At the PBE level, MoP (P63/mmc) shows a density of states within about 0.2 eV of the Fermi level of 0.425 states/eV per atom and a mean Fermi velocity of 6.018 10⁵ m/s.